r2SCAN+rVV10 on rescaled r2SCAN geometries predicts that vacancy-trapped argon in cubic tungsten (W) [#229] (Ar coordinated by 14 W) (remark: not checked against measurements; the small cell strains the interstitial, raising its energy) has an interstitial Ar–vacancy binding energy without zero-point correction (positive = attractive) of 9.13 eV and a trapping energy of interstitial argon at the vacancy (positive if trapping is favourable, including r2SCAN zero-point energy) of 9.19 eV. r2SCAN gives argon trapped by the tantalum vacancy in hexagonal tantalum nitride (TaN) [#189] (symmetry-distinct Ta site of lowest energy, 3 Ar–N and 1 Ar–Ta contacts) (remark: not checked against measurements; the small cell strains the interstitial, raising its energy; includes the vacancy's move to another kind of site) an interstitial Ar–vacancy binding energy without zero-point correction (positive = attractive) of 7.24 eV and an E_bind(Ar_i–vacancy) incl. ZPE (attraction positive) of 7.27 eV.